Simulation summary

| Crystal | Case | Method | Remark | Result |
|---|---|---|---|---|
| a free-standing (001) film of 6 cation layers cut from tetragonal (P42/nmc) ZrO2 | indexed on a 3.6 × 3.6 × 5.2 Å cell, at -1.5% biaxial strain, bare | r2SCAN+rVV10 | not checked against measurements | γ<sub>surf</sub> (mean of both faces, relative to the equally strained crystal) 1.63 J m⁻²; energy relative to the unstrained bulk monoclinic (P21/c) phase 514.0 meV per cation; E<sub>rel</sub> of the parent bulk at equal strain (ref. unstrained bulk m-phase, P21/c) 89.3 meV per cation; vacuum-level difference ΔE<sub>vac</sub> between the two sides (absolute value) 0.00 eV |
| the reaction IrF6* → IrF5* + F* on Ir(111) precovered with 5.8 CH3 per nm² | 1.03 nm² cell | harmonic transition-state theory on optB88-vdW//rev-vdW-DF2 | the same calculation in rev-vdW-DF2 missed its lab check on clean surfaces' barriers; the saddle has no imaginary mode on a rigid slab; may be too fast, as any rise to the separated fragments isn't counted | log10(k<sub>1</sub>/s⁻¹), forward step, T = 200 °C 8.2; log10(k<sub>1</sub>/s⁻¹), forward step, T = 300 °C 8.9; log10(k<sub>1</sub>/s⁻¹), forward step, T = 400 °C 9.4; log₁₀ of the reaction probability per gas-surface collision at 300 °C, without blocking by the layer 0.0 |